Simulation summary

We ran r2SCAN ΔSCF on HSE06 geometries on a Si atom (bonded to 2 O at 1.62 to 1.63 Å and 2 N at 1.67 to 1.92 Å; 2.5 Å from the defect's centre; 1.7 Å into the amorphous SiO2 from the interface at the Si face (0001) of 4H-SiC) at an O vacancy (charge +2; 3.9 Å into the amorphous SiO2 from the interface at the Si face (0001) of 4H-SiC) in a stack of 4H-SiC with a nitrided SiO2 dielectric on its polar faces (remark: atoms' shifts narrowly missed their lab check; one small model of the interface; the frozen core made Si's shifts 12% too large in test molecules; not converged with the cell's size) and found that its defect-induced shift in the Si 2p binding energy of the same atom is 1.25 eV. We ran PBEsol ΔSCF on HSE06 geometries on a Si atom (bonded to 1 N at 1.85 Å and 3 Si at 2.33 to 2.45 Å; bonded to the added N; 2.4 Å into the Si from the interface) at a Si dangling bond (backed by three Si) with N in place of the Si (charge 0; 1.8 Å into the Si from the interface) in a stack of model of the nitrided Si(001)–SiO2 interface (remark: atoms' shifts narrowly missed their lab check; one small model of the interface; the frozen core made Si's shifts 12% too large in test molecules) and found that its Si 2p binding energy minus its mean over interior atoms of the silicon without the defect is 0.74 eV, its Si 2p binding energy shift due to initial-state effects, relative to the line averaged over the silicon interior before the defect is introduced is 0.65 eV and its Si 2p XPS shift, screening part (ref. average peak position inside defect-free silicon) is 0.09 eV.